First-principles data

formula, system, theory, remark, result
an N vacancy with added F near the interface of Al2O3 on GaN(0001), "6.2 Å into the GaN from interface 2, the N face, (000-1), of GaN against Al2O3", r²SCAN, one site in one model; the same calculation in HSE06 missed its lab check, "ε(+2/0) − E_VBM, GaN 2.04 eV"
"O_i near the SiO2/GaN interface, both polar faces of GaN", "0.8 Å into the amorphous SiO2 from interface 1, the Ga face, (0001), of GaN against SiO2, bonded to 2 Ga + 1 Si at charge +1, bonded to 1 Ga + 1 Si at charge -2", HISS, one site in one model; the defect moves or rebonds away from this site; the same calculation in HSE06 missed its lab check, "ε(+1/0) − E_VBM, GaN 0.79 eV; ε(0/-2) − E_VBM, GaN 2.59 eV"